DFT results

Crystal	Space group	Case	observed	Method	Remark	Result
Bi$_4$Sb$_2$STe$_8$	C2/m, no. 12	2D slab, 2 layers	-	rVV10	-	cleavage energy E$_{cl}$ 0.41 J m-2
BiSbTe$_3$	P2$_1$/m, no. 11	-	-	PET-MAD-S 1.6+D3(BJ) (machine-learned potential)	-	enthalpy of formation -0.22 eV/atom
NiClI	R3m, no. 160	2D slab, 2 layers	-	r2SCAN+rVV10	-	net magnetic moment μ 0.66 μ_B/atom
Li$_4$AgCuBi$_2$	R3m, no. 160	-	-	vdW-DF2	doubtful	N(E) within ~0.4 eV of E$_F$ 0.092 states/eV per atom
Hg$_3$ZnSe$_2$Te$_2$	Pm, no. 6	-	-	DFT-LDA	-	enthalpy of formation -0.22 eV/atom
IrPtSi$_2$	P2$_1$/m, no. 11	neutral antisite Pt on the Ir sublattice (Pt$_{\mathrm{Ir}}$), 32-atom cell	-	DFT (PBEsol)	-	average outward displacement of the defect's nearest neighbors 0.016 Å; largest displacement magnitude among host-lattice atoms 0.057 Å
(11-20)-oriented Ag$_2$Cu$_2$Al surface	R3m, no. 160	8.4 Å film	-	DFT (r2SCAN)	-	calculated band-gap energy 0.00 eV
zinc-blende CdTe	F-43m	-	a = 6.48 Å (zincblende, 300 K), density 5.84 g/cm³	DFT (PBE)	-	a-axis lattice constant 6.630 Å; ρ$_{calc}$ 5.471 g/cm^3; mean nearest-neighbour (NN) spacing 2.871 Å; average distance from Te to its 4 nearest neighbors 2.871 Å